Simulation summary

## Na2YO2F (P-3m1, No. 164)
evGW0 results
calculated E_g: 7.4 eV

## rock-salt zirconium(III) nitride (Fm-3m, No. 225)
r²SCAN results
ρ_calc: 7.25 g/cc
formation energy with respect to competing phases: 16 meV atom⁻¹
E_coh: 7.17 eV per atom
electronic density of states at the Fermi level N(E_F): 0.32 per eV per atom
lab value: density = 7.3 g/cm³ (cubic, 293 K), cohesive energy = 335 kcal/mol

## calcium dioxide (CaO2) (C2/c, No. 15)
r²SCAN results
ΔE_f: -2.2 eV per atom
lab value: CaO2 (C11, I4/mmm): formation enthalpy = -652.7 kJ/mol (298.15 K)

## LiNi6O7 (R-3, No. 148)
r2SCAN+U results
remark: the magnetic order is undecided
net magnetization: 0.2 Bohr magnetons per atom